Calculated properties

Mg2PtAg (space group P4/mmm) (+5.4% shear strain between [100] and [001]) was studied in WC, where its calculated energy band gap equals 0.0 eV.

Within PBEsol, In2Ga2Al3P7 (space group I-4m2) (-2% uniaxial strain along [001]) is found to have a calculated energy band gap of 1.4 eV.